First-principles data

We ran PBE+D3(BJ) on an atomically thin sheet of trigonal GeSSe (P3m1, #156) (number of layers: 1) (remark: doubtful) and found that its IP is 5.6 eV.
When the (0001) surface of hcp Au (P63/mmc) (12.0 Å film) is calculated with LDA, the density of states within about 0.2 eV of the Fermi energy is 0.323 states/eV per atom.